DFT results

RbHfAsS (R3m)
functional: r2SCAN
calculated density: 6.00 g/cm3
energy of cohesion: 4.55 eV/atom

MgAl4GeN6 (Pmn21)
functional: HSE06
calculated smallest direct band-gap energy E_g,dir: 4.97 eV
calculated fundamental gap including spin–orbit effects: 4.97 eV

CsPaAs2 (P-3m1)
functional: r2SCAN
shear modulus of elasticity: 18 GPa
Young's modulus E: 47 GPa

TiVO4 (C2/m)
functional: r2SCAN
shear modulus of elasticity: 63 GPa
Young's modulus E: 169 GPa

Mg19OsS20 (R-3m)
functional: HSE06
calculated bandgap energy: 1.66 eV

CuIn3V4O16 (P2/m)
functional: r2SCAN+U
shear modulus of elasticity: 48 GPa
Young's modulus E: 121 GPa

Sr2ZnTaO5F (Pc), (112) surface plane
functional: r2SCAN
surface energy γ: 1.06 J/m^2

SrLu2O4 (Pnma), site: Sr
functional: PBEsol, at the ground state's structure
predicted Ce³⁺ 5d level position below the host CBM: 0.82 eV

W2Be3Si (P6_3/mmc)
functional: SCAN
heat of formation: -0.26 eV/atom

Zn3Re4Si5O6N10 (R3m), ISPIN = 1
functional: r2SCAN
V/N: 9.7 Å³/atom

RbDyS2 (R-3m)
functional: r2SCAN+rVV10
calculated density: 4.83 g/cm3
decomposition energy ΔE_d (compound minus competing phases): -195 meV per atom

ruthenium arsenide (RuAs) (P4/nmm)
functional: a learned potential, on a structure that the potential relaxed and DFT didn't
equilibrium volume V_0 from ML force field relaxation only (no DFT relaxation): 19.58 Å³/atom
formation energy from a machine-learning potential on its own relaxed structure without DFT relaxation: 0.104 eV/atom
energy relative to competing phases from a machine-learning potential, on a geometry optimized with the potential but not with DFT: 462 meV per atom

ordered GaSb0.2As0.8 (I-4)
functional: r2SCAN+rVV10
calculated density: 5.42 g/cm3
decomposition energy ΔE_d (compound minus competing phases): 13 meV per atom
energy of cohesion: 3.40 eV/atom

Li11Nb3WO15(O2) (Cm), (010) surface plane
functional: r2SCAN
surface energy γ: 0.77 J/m^2

CsHfTe2 (R-3m), (10-14) surface
functional: r2SCAN+rVV10
WF: 2.67 eV

Cs2CuAlCl5F (P-1)
functional: HSE06
V/N: 35.2 Å³/atom